Calculated properties

At the DFT-LDA level, a sheet of ordered SnPbS<sub>1.5</sub>Te<sub>0.5</sub> (remark: doubtful) shows an electron affinity of 3.2 eV.
At the revPBE level, a sheet of GeBi<sub>2</sub>Te<sub>4</sub> (uniaxial strain ε<sub>yy</sub> = +0.5%, y in-plane and ⊥ shortest lattice vector) (remark: doubtful) shows an electron affinity of 4.3 eV.
According to GGA-PBEsol, a sheet of RuNiI<sub>6</sub> (remark: doubtful) has an electron affinity of 5.2 eV.
According to HSE06@PBE, a sheet of InSe has an electron affinity of 4.4 eV.
At the r²SCAN level, a sheet of GeS (in-plane ε<sub>xx</sub> = ε<sub>yy</sub> = -1.2%) shows an electron affinity of 3.4 eV.
At the GGA-PBEsol level, a sheet of GeSb<sub>2</sub>STe<sub>3</sub> (uniaxial strain ε<sub>yy</sub> = +1.5%, y in-plane and ⊥ shortest lattice vector) (remark: doubtful) shows an electron affinity of 4.6 eV.
According to HSE, a sheet of Sb<sub>2</sub>S<sub>3</sub> has an electron affinity of 4.9 eV.
At the WC level, a sheet of ordered WS<sub>1.5</sub>Se<sub>0.5</sub> (remark: doubtful) shows an electron affinity of 3.9 eV.
According to HSE06@PBE, a sheet of ordered In<sub>0.5</sub>Ga<sub>0.5</sub>Se (in-plane ε<sub>xx</sub> = ε<sub>yy</sub> = +2%) has an electron affinity of 4.1 eV.
According to HSE06@PBE, a sheet of ZrSSe has an electron affinity of 4.8 eV.
At the r²SCAN level, a sheet of SnO shows an electron affinity of 2.4 eV.
At the WC level, a sheet of Bi2Te3 shows an electron affinity of 4.5 eV.
At the GGA-PBEsol level, a sheet of ordered Sn<sub>0.5</sub>Ge<sub>0.5</sub>Bi<sub>2</sub>Te<sub>4</sub> (+2% uniaxial strain along the shortest lattice vector, other dimensions fixed) shows an electron affinity of 4.5 eV.
At the HSE03 level, a sheet of Sn<sub>2</sub>ZnO<sub>3</sub> (in-plane ε<sub>xx</sub> = ε<sub>yy</sub> = +4%) shows an electron affinity of 2.6 eV.
According to GGA-PBEsol, a sheet of SnS<sub>2</sub> (in-plane ε<sub>xx</sub> = ε<sub>yy</sub> = +1.5%) has an electron affinity of 5.4 eV.
At the PBE0@PBE level, a sheet of BiSbSe<sub>2</sub>Te (in-plane ε<sub>xx</sub> = ε<sub>yy</sub> = -2%) shows an electron affinity of 4.1 eV.
According to DFT-LDA, a sheet of Ge4P2BrCl (+6% uniaxial strain in its plane, at right angles to a shortest lattice vector, other dimensions held) (remark: doubtful) has an electron affinity of 4.6 eV.
At the GGA-PBE level, a sheet of ordered Ge<sub>0.5</sub>Sn<sub>0.5</sub>Se<sub>2</sub> shows an electron affinity of 5.6 eV.
At the HSEsol level, a sheet of PbTiCl<sub>3</sub>I<sub>3</sub> shows an electron affinity of 4.8 eV.
According to PW91, a sheet of W<sub>2</sub>MoS<sub>4</sub>Se<sub>2</sub> (remark: doubtful) has an electron affinity of 4.4 eV.
According to PBE+D3, a sheet of GeSe (in-plane ε<sub>xx</sub> = ε<sub>yy</sub> = +0.5%) (remark: doubtful) has an electron affinity of 2.9 eV.
At the HSE06@PBE level, a sheet of SrBiO<sub>2</sub>F shows an electron affinity of 3.2 eV.
At the r²SCAN level, a sheet of TiSSe shows an electron affinity of 5.8 eV.
At the GGA-PBE level, a sheet of MgCl<sub>2</sub> shows an electron affinity of 2.3 eV.
According to HSE06@PBE, a sheet of ordered GaSe<sub>0.5</sub>S<sub>0.5</sub> (remark: doubtful) has an electron affinity of 3.5 eV.
At the LAK level, a sheet of PbPS<sub>3</sub> (in-plane ε<sub>xx</sub> = ε<sub>yy</sub> = +4%) shows an electron affinity of 4.4 eV.
At the DFT-LDA level, a sheet of SbCl<sub>3</sub> shows an electron affinity of 4.6 eV.
According to HSEsol, a sheet of Sc<sub>2</sub>PCl<sub>2</sub>I has an electron affinity of 3.3 eV.
At the HSE06@PBE level, a sheet of ordered W<sub>0.5</sub>Mo<sub>0.5</sub>O<sub>3</sub> (in-plane ε<sub>xx</sub> = ε<sub>yy</sub> = +1.6%) (remark: doubtful) shows an electron affinity of 6.2 eV.
At the LAK level, a sheet of PbP shows an electron affinity of 4.7 eV.
According to HSE, a sheet of ordered MoSe<sub>0.5</sub>Te<sub>1.5</sub> (remark: doubtful) has an electron affinity of 3.4 eV.
At the RPBE level, a sheet of Cd2SSe (remark: doubtful) shows an electron affinity of 4.2 eV.